Computed values

At the AM05 level, MgAg₂HfSe₄ [I4̄, no. 82] shows a volume of 26.7 Å³ per atom.
According to rMS-RPBEl, SrCdCu₂As₂ [P3̄m1, no. 164] has a volume of 19.9 Å³ per atom.